Simulation summary

We ran DFT-PBEsol on LuNbC2 (lutetium niobium carbide) (R-3m, no. 166) (on the lattice of ScNbC2) and found that its density of states at the Fermi level is 0.153 states/eV per atom and its mean Fermi velocity is 5.535 10⁵ m/s. When rock-salt tantalum mononitride is calculated with DFT-r2SCAN, the density of states at the Fermi level is 0.408 states/eV per atom and the mean Fermi velocity is 9.711 10⁵ m/s. When TiMoS4 (titanium molybdenum sulfide) (P-6m2, no. 187) (at 6 GPa) is calculated with PBE+D3(BJ), the density of states at the Fermi level is 0.300 states/eV per atom. We ran DFT-PBEsol on CoSb6Se2 (P-62m, no. 189) (on the lattice of CoSb6Te2) and found that its density of states at the Fermi level is 0.628 states/eV per atom. When V4In2BO (P-3m1, no. 164) is calculated with AM05, the density of states at the Fermi level is 0.720 states/eV per atom. When CoNiSi4 (cobalt nickel silicide) (R-3m, no. 166) (+0.75% uniaxial strain along [11-20]) is calculated with DFT-PBE, the density of states at the Fermi level is 0.200 states/eV per atom, the energy relative to the unstrained cell is 0.489 meV/atom and the uniaxial stress, positive in tension is 1.566 GPa. When a 2D sheet of Ga2Sb2SeS2Te3 is calculated with DFT-PBE (remark: doubtful), the density of states at the Fermi level is 0.414 states/eV per atom. When TiSSe (P-3m1) (on the lattice of MoSSe) is calculated with DFT-PBE, the density of states at the Fermi level is 0.399 states/eV per atom. When SrSc2NbO6 (strontium scandium niobium oxide) (R32, no. 155) is calculated with BLYP, the density of states at the Fermi level is 0.526 states/eV per atom. We ran DFT-PBE on MoWSb2 (molybdenum tungsten antimonide) (P-3m1, no. 164) (on the lattice of CrWSb2) (remark: doubtful) and found that its density of states at the Fermi level is 0.833 states/eV per atom. We ran PBE+D3(BJ) on Bi2Te3-type diindium tritelluride and found that its density of states at the Fermi level is 0.239 states/eV per atom, its shear modulus (Hill average) is 16.99 GPa, its Young's modulus (Hill average) is 45.01 GPa, its elastic constant C11 is 77.24 GPa, its elastic constant C12 is 30.88 GPa and its elastic constant C13 is 29.48 GPa. When Mn3Co3AsP2 (P-62m, no. 189) (+6.75% shear strain between [1-100] and [11-20]) is calculated with DFT-r2SCAN, the density of states at the Fermi level is 0.384 states/eV per atom, the spin polarisation near the Fermi level is -38.26 % and the largest spin moment on one atom is 3.364 μB. When intermetallic Fe2CoNi (P4/mmm, no. 123) is calculated with r2SCAN+rVV10, the density of states at the Fermi level is 0.911 states/eV per atom, the mean Fermi velocity is 3.584 10⁵ m/s, the spin polarisation near the Fermi level is -71.00 % and the largest spin moment on one atom is 2.848 μB. When TiGe2 (Immm) (on the lattice of TiSi2) is calculated with DFT (LDA), the density of states at the Fermi level is 0.453 states/eV per atom and the mean Fermi velocity is 6.472 10⁵ m/s. When HfN (P63/mmc) (+1% biaxial strain in the (0001) plane) is calculated with DFT-r2SCAN, the density of states at the Fermi level is 0.252 states/eV per atom. When Ga6BSi2 (P-62m) is calculated with DFT-r2SCAN (remark: doubtful), the density of states at the Fermi level is 0.389 states/eV per atom. When GeBiInSe4 (I-4m2, no. 119) is calculated with DFT (LDA), the density of states at the Fermi level is 0.252 states/eV per atom. When rock-salt tantalum monocarbide is calculated with optB86b-vdW, the density of states at the Fermi level is 0.322 states/eV per atom and the mean Fermi velocity is 9.504 10⁵ m/s. We ran DFT-PBE on BaCaMn2O6 (barium calcium manganese oxide) (P4/mmm, no. 123) (remark: not the ground state) and found that its density of states at the Fermi level is 0.188 states/eV per atom, its spin polarisation near the Fermi level is 99.82 % and its largest spin moment on one atom is 2.390 μB. When InGaAsN (I212121, no. 24) is calculated with TPSS, the density of states at the Fermi level is 0.009 states/eV per atom. We ran DFT-PBEsol on BaSrTa2O6 (barium strontium tantalum oxide) (P4/mmm, no. 123) (-0.8% uniaxial strain along [100]) (remark: doubtful: the k-mesh, or the interpolation on it, may be too coarse) and found that its density of states at the Fermi level is 0.242 states/eV per atom. We ran DFT (LDA) on Sn2PI (Pmc21, no. 26) and found that its density of states at the Fermi level is 0.255 states/eV per atom. When AuBiO2 (P4mm) (on the lattice of AgBiO2) is calculated with vdW-DF2, the density of states at the Fermi level is 0.184 states/eV per atom and the mean Fermi velocity is 1.924 10⁵ m/s. We ran DFT-PBEsol on 4H-copper (P63/mmc, no. 194) and found that its density of states at the Fermi level is 0.304 states/eV per atom and its mean Fermi velocity is 9.714 10⁵ m/s.